Computed values

An O atom (bonded to 2 In and 1 Ga; 3.24 Å from the defect) at an O vacancy (charge +2; the missing O was bonded to 3 In; nearest metals In at 2.3 Å, In at 2.5 Å, In at 2.6 Å, In at 2.6 Å and Ga at 3.5 Å) in a-In-Ga-O (cation ratio In:Ga = 3:1) was studied in r²SCAN (remark: not checked against measurements; a learned potential made the glass; without the cell's charged background, about 0.2 eV higher per unit of positive charge; with the core hole its sign may differ), where its initial-state O 1s binding-energy shift (relative to its element's mean in the defect-free film) equals -0.06 eV and its initial-state O 1s binding-energy shift (relative to the same atom without the defect) equals 0.29 eV.
An As interstitial in ordered GeSe0.75S0.25 in #2 (alloy with ordered site occupancies) was studied in r²SCAN+rVV10, where its distance from the As atom to its nearest neighbour, S (charge +3) equals 2.28 Å, its distance from the As atom to its nearest neighbour, Se (charge +1) equals 2.37 Å and its distance from the As atom to its nearest neighbour, S (charge -1) equals 2.19 Å.
Within PBEsol, an Au monomer on Au(100) (remark: the same calculation in r2SCAN+rVV10 missed its lab check on metal adatoms) is found to have an adsorption energy from the free atom (negative if bound) of -3.361 eV.
Within harmonic transition-state theory on rev-vdW-DF2, the step in which adsorbed MoCl5 and adsorbed SiCl3 react to give adsorbed MoCl4 and adsorbed SiCl4 on Si-terminated tetragonal MoSi2(112) (remark: this method missed its lab check on barriers; a lower path, on which other bonds change too, may exist; further bonds break past the saddle) is found to have a log10 of the forward rate constant in s⁻¹ (200 °C, per site at unit coverages) of -2.2, a log10 of the forward rate constant in s⁻¹ (300 °C, per site at unit coverages) of 0.4, a log10 of the forward rate constant in s⁻¹ (400 °C, per site at unit coverages) of 2.2 and a log10 of the backward rate constant in s⁻¹ (300 °C, per site at unit coverages) of 7.6.
Within LAK + Boltzmann transport with a constant mean free path, α-titanium aluminum carbide 312 (DFT-r2SCAN optimised crystal structure) (remark: not checked against measurements) is found to have a transverse orbital magnetoresistance Δρ/ρ (averaged over three axes, with field times mean free path at 100 T nm) of 2.9 %, a transverse orbital magnetoresistance Δρ/ρ (averaged over three axes, with field times mean free path at 1000 T nm) of 60 %, a longitudinal orbital magnetoresistance Δρ/ρ (averaged over three axes, with field times mean free path at 100 T nm) of 1.1 % and a longitudinal orbital magnetoresistance Δρ/ρ (averaged over three axes, with field times mean free path at 1000 T nm) of 14 %.
Within r²SCAN, monoclinic (P21/c) HfO2 with Y on 3.12% of the cation sites, Gd on 3.12% of the cation sites and compensating vacancies on 1.56% of the O sites (stress-free, one quasi-random Hf30YGdO63 cell) is found to have a mean static permittivity (at fixed strain) of 17.6, a lowest principal static permittivity (at fixed strain) of 14.8, a middle principal static permittivity (at fixed strain) of 18.4 and a highest principal static permittivity (at fixed strain) of 19.7.
Within HSE06 on r²SCAN+rVV10 geometries, an unsupported w-AlN(10-10) film (P6_3mc, 4 cation layers) (before adsorption) (remark: not checked against measurements) is found to have a surface energy (mean of both faces) of 2.4 J/m², an energy relative to the bulk wurtzite (P63mc) phase of 566.6 meV per cation and a magnitude of the difference between its faces' vacuum levels of 0.01 eV.
Within r²SCAN, an O atom (bonded to 2 In and 1 Ga; to 3 In and 1 Zn without the defect; 2.13 Å from the defect) at an O vacancy (charge +2; the missing O was bonded to 2 In, 1 Ga and 1 Zn; nearest metals Ga at 1.7 Å, Zn at 2.1 Å, In at 2.4 Å, In at 2.5 Å and In at 3.5 Å) in amorphous mixed oxide of indium, gallium and zinc in the atomic proportions 2:3:1 (remark: not checked against measurements; a learned potential made the glass; includes a lasting rearrangement of the glass; without the cell's charged background, about 0.2 eV higher per unit of positive charge; with the core hole its sign may differ) is found to have an initial-state O 1s binding-energy shift (relative to its element's mean in the defect-free film) of 0.35 eV and an initial-state O 1s binding-energy shift (relative to the same atom without the defect) of 0.56 eV.
Within r²SCAN+rVV10 on r²SCAN geometries, an extra Ga atom in amorphous SiO2 of ordinary density, built by bond switching (charge 0, mean over cells' lowest sites) (remark: not checked against measurements; the glass is a bond-switching model) is found to have a solution energy (against bulk Ga) of 2.40 eV and a solution energy (against a free Ga atom) of -0.63 eV.
Within unimolecular rate theory on CCSD(T)//PBE0-D3(BJ), gaseous W(CH3)6 (10 Pa in a N2 background of 100 Pa) (remark: the same calculation in ωB97M-V missed its lab check on main-group rates) is found to have a log10 of an upper bound on the total one-step unimolecular decomposition rate in s⁻¹ (100 °C) of -1.9, a log10 of an upper bound on the total one-step unimolecular decomposition rate in s⁻¹ (200 °C) of 2.6, a log10 of an upper bound on the total one-step unimolecular decomposition rate in s⁻¹ (300 °C) of 5.3, a log10 of an upper bound on the total one-step unimolecular decomposition rate in s⁻¹ (400 °C) of 6.3 and a temperature at which an upper bound on the total one-step unimolecular decomposition rate reaches 0.01 s⁻¹ of 100 °C.
Within rev-vdW-DF2 with HSE06 band edges, Na on As's site in monoclinic As2Se3 in P21/c (on the 4e site with 3 Se neighbours at a mean 2.42 Å, with the pure elements as reservoirs) (remark: not converged with the cell's size; not checked against measurements) is found to have a formation energy with Fermi level in mid gap of -0.61 eV and a most stable charge with Fermi level in mid gap of 0.00 e.
Within harmonic transition-state theory on rev-vdW-DF2, CH3CH(CH2)OH* → CH3C(CH2)OH* + H* on Ru(0001) (remark: this method missed its lab check on barriers) is found to have a log10 of the forward rate constant in s⁻¹ (200 °C) of 9.8, a log10 of the forward rate constant in s⁻¹ (300 °C) of 10.3, a log10 of the forward rate constant in s⁻¹ (400 °C) of 10.7 and a log10 of the backward rate constant in s⁻¹ (300 °C, per site at unit coverages) of 5.6.
an isolated neutral F–Se atom pair (lowest electronic state found, head-on collision, vs. center-of-mass energy) was studied in scalar-relativistic LDA (remark: not checked against measurements), where its distance of closest approach (at 1000 eV) equals 0.4236 Å and its distance of closest approach (at 3000 eV) equals 0.2768 Å.
Within ωB97X-D3(BJ), gaseous AsF4 (name: arsenic tetrafluoride) is found to have a zero-point energy of 0.250 eV, a lowest harmonic wavenumber of 172 cm-1 and a highest harmonic wavenumber of 766 cm-1.
Within r²SCAN, wz-AlN with Sc on 33.3% of all cation sites, added plane by plane to adjacent (0001) layers (variable-cell relaxation to zero stress, Al32Sc16N48 supercell, single-domain state) is found to have a piezoelectric constant e33 of 1.55 C/m², a piezoelectric constant e31 of -0.50 C/m², a piezoelectric constant e15 of -0.38 C/m² and a piezoelectric constant e31,f of a clamped film of -1.20 C/m².
Within RPBE, a N interstitial in face-centered cubic rhodium metal (ground-state configuration along the migration path) (remark: the same calculation in PBEsol missed its lab check) is found to have a relaxation volume of 8.8 Å³.
the reaction cyclo[CH2CH2CH2CH2CH2CH2]* → cyclo[CH2CH2CH2CH2CH2CH]* + H* on Mo/N-terminated β-Mo2N(001) was studied in harmonic transition-state theory on optB88-vdW//rev-vdW-DF2 (remark: the same calculation in rev-vdW-DF2 missed its lab check on barriers), where its log10 of the forward rate constant in s⁻¹ (200 °C) equals 4.9, its log10 of the forward rate constant in s⁻¹ (300 °C) equals 6.1, its log10 of the forward rate constant in s⁻¹ (400 °C) equals 7.0, its log10 of the backward rate constant in s⁻¹ (300 °C, per site at unit coverages) equals 5.3 and its log10 of the reaction probability per collision from the gas (300 °C) equals -2.4.
Within ωB97M-V/SMD//B3LYP-D4, the first intermediate in the aqueous cleavage of the Si-O bond of Si(OH)3-OAl(OH)2(H2O) (a cluster model of a silicate of Al) by H3PO4 (3 further explicit waters, etchant at 1 mol/L, associative path; at this point: adduct) is found to have a Si-O Wiberg bond order (bond to the leaving group) of 0.76, an intrinsic atomic orbital charge on the central Si of 1.88 e and an intrinsic atomic orbital charge on the leaving O of -1.06 e.
an isolated neutral Sn–Bi atom pair (lowest-energy electronic solution found, classical scattering integral over the repulsive part of the pair potential, Bi impact on Sn at rest, energy as E_lab) was studied in scalar-relativistic r²SCAN (remark: not checked against measurements), where its nuclear stopping cross section (at 276 eV) equals 764 eV Å², its nuclear stopping cross section (at 828 eV) equals 1520 eV Å², its nuclear stopping cross section (at 2760 eV) equals 2970 eV Å² and its nuclear stopping cross section (at 8281 eV) equals 4960 eV Å².
the gas-phase dissociative ionization e⁻ + HfF(NH2) → Hf(NH2) + F⁺ + 2 e⁻ was studied in ωB97M-V//ωB97X-D3(BJ) (remark: not checked against measurements; the spin-orbit correction may lower a closed shell slightly too much), where its thermochemical threshold energy at 0 K equals 24.27 eV.
gaseous RuEt⁻ (triplet, anion of: ethylruthenium) was studied in PBE0-D3(BJ)//ωB97X-D3(BJ), where its electronic energy of the quintet relative to the triplet equals 0.42 eV.
An O atom (neighbours Ga at 1.83 Å (which has 4 O), Zn at 1.86 Å (3 O), Ga at 1.92 Å (3 O); 2.27 Å from the defect) at an O vacancy (charge 0; the missing O was bonded to 1 In, 1 Ga and 1 Zn; nearest metals Ga at 1.5 Å, In at 1.9 Å, Zn at 2.2 Å, Ga at 3.3 Å and Ga at 3.4 Å) in low-density a-InGaZnO4 model with ρ = 4.75 g·cm⁻³ was studied in HSE06 on r²SCAN geometries (remark: such values missed their lab check; a learned potential made the glass), where its quadrupole coupling C_Q of ¹⁷O equals 3.94 MHz and its field-gradient asymmetry η equals 0.73.
Within CCSD(T)//ωB97X-D3(BJ), gas-phase negative ion formation via e⁻ + SbBr2 → SbBr⁻ + Br (remark: not checked against measurements) is found to have a thermochemical threshold energy at 0 K of 0.99 eV.
inward diffusion of H at the ferromagnetic Ni(111) surface (2.1 × 10¹⁴ H atoms/cm², migration from the most favorable site no deeper than 2.15 Å to the most favorable one 2.15–4.3 Å deep) was studied in RPBE on rescaled rev-vdW-DF2 geometries, where its overall barrier (without zero-point energy) equals 0.46 eV.
CH2CH* → C2H2* + H* on Co(0001) was studied in harmonic transition-state theory on optB88-vdW//rev-vdW-DF2 (remark: the same calculation in rev-vdW-DF2 missed its lab check on barriers), where its log10 of the forward rate constant in s⁻¹ (200 °C) equals 10.6, its log10 of the forward rate constant in s⁻¹ (300 °C) equals 11.0, its log10 of the forward rate constant in s⁻¹ (400 °C) equals 11.2 and its log10 of the backward rate constant in s⁻¹ (300 °C, per site at unit coverages) equals 4.5.
silicon-doped ZrO2 in the polar Pca2_1 phase, Si on 6.25% of cation sites ((001)-oriented film at -2% epitaxial strain, biaxial, one Zr30Si2O64 special quasirandom structure, uniform switching through the t-phase) was studied in LDA (remark: the same calculation in r2SCAN+rVV10 missed its lab check; real films switch at far lower fields), where its intrinsic coercive field from the path's steepest slope (forward) equals 18.0 MV/cm and its intrinsic coercive field from the path's steepest slope (backward) equals 14.4 MV/cm.
Within DD-RSH-CAM, interstitial Zn in α-quartz SiO2 in P3221 (remark: a lower state may be missing; this method missed its lab check) is found to have a highest stable charge of 2 e and a lowest stable charge of -2 e.
N replacing O in wurtzite zinc oxide in #186 (M_tot = 1 μ_B at q = 0, M_tot = 0 μ_B at q = -1) was studied in r²SCAN + one-dimensional multiphonon theory with HSE06 coupling (remark: this level is far from its measurements; such values missed their lab check badly, and real capture can be far faster), where its direct multiphonon capture cross-section at 300 K (electron capture at charge 0) equals 2.9e-17 cm².
Within r²SCAN+rVV10, graphite (carbon) in #194 is found to have a change in relaxed volume from rev-vdW-DF2's of -0.8 %.
Within rev-vdW-DF2, the CH(O)CH2CH2CHCHCH ring adsorbed on Mo(110) is found to have a shortest bond from adsorbate O to surface Mo of 2.10 Å, a shortest bond from adsorbate C to surface Mo of 2.16 Å, a O-C bond length within the adsorbate of 1.45 Å and a longest C-C bond length within the adsorbate of 1.55 Å.
Within r²SCAN-D4//ωB97X-D3(BJ), the gas-phase ion-pair formation e⁻ + AsMe2(NCO) → AsMe2⁺ + NCO⁻ + e⁻ (remark: not checked against measurements) is found to have a thermochemical threshold energy at 0 K of 7.97 eV.
(O2)_i in amorphous In–Ga–Zn–O (In:Ga:Zn = 5:1:3) (at a site beside a void where it rests at charge 0 as a triplet O2 molecule, with O bonded to Zn at 2.47 Å, In at 2.64 Å, and O bonded to Zn at 2.40 Å) was studied in HSE06 (remark: a learned potential made the glass; not checked against measurements, and a related check on crystals missed; one site in one model; includes a lasting rearrangement of the glass), where its effective correlation energy U equals 0.65 eV.